Simulation summary

tetragonal Sr2Ca3O5 (P4/nmm)
functional: r2SCAN meta-GGA
magnetization M: 0.00 μB per atom

hexagonal NiRh4Bi5 (P63/mmc)
functional: r2SCAN+rVV10
magnetization M: 0.00 μB per atom

cubic S (430) surface (Pa-3)
functional: r2SCAN+D4
surface formation energy: 0.15 J m-2

SmAgUO5 (P21/c)
functional: r2SCAN meta-GGA
ΔE_f: -2.88 eV/atom

In2MoO6 (P2/c)
functional: r2SCAN meta-GGA
magnetization M: 0.00 μB per atom

TiMnRuAl (F-43m), (100) surface
functional: r2SCAN+rVV10
surface formation energy: 2.36 J m-2

orthorhombic Ni2ZrO5 (Pnnm)
functional: r2SCAN+U
average volume per atom: 9.6 Å3/atom

monoclinic Cu2PdO3 (C2/c)
functional: r2SCAN+U
remark: not an altermagnet
spin polarisation of the current along its most favourable direction: 0.00 %
maximum altermagnetic splitting ΔE_max: 0.00 eV
average AM spin splitting: 0.000 eV